Calculated properties

- bare (110)-oriented tungsten surface, Al atom (in C4H10AlO; bonded to O and C, and to 2 W of the surface) of the adsorbed product of the step AlMe2(OiPr) → AlMe(OiPr)* + Me*, adsorbed at an areal density of 0.88/nm²: r²SCAN+rVV10 (remark: the product may have lower forms) Al-O bond distance 1.82 Å, Al-C bond distance 1.96 Å, shortest Al(adsorbate)–W(surface) bond length 2.65 Å, d_max(Al–W) to the surface 2.94 Å, vertical distance above the highest heavy atom of the adsorbate-free surface 2.2 Å
- fully Cl-covered Si(111) (one terminal Cl per top Si), Al atom (in C4H10AlO; bonded to O and C, and to Cl of the surface) of reacted AlMe2(OiPr) (split into C4H10AlClO (with Cl from the slab, with no bond to the surface) and CH3 (on Si)), adsorbed at an areal density of 0.87/nm²: r²SCAN+rVV10 (remark: other products may be lower) Al-O bond distance 1.67 Å, Al-C bond distance 1.93 Å, d(Al–Cl_surf) 2.11 Å, vertical distance above the highest heavy atom of the adsorbate-free surface 3.0 Å